intermetallic Ca2Ag3GaSn4 [P-4m2] / r2SCAN / reflectivity for light of wavelength 450 nm: 55 % / reflectivity for light of wavelength 550 nm: 57 % / reflectivity for light of wavelength 633 nm: 55 % / reflectivity for light of wavelength 650 nm: 55 %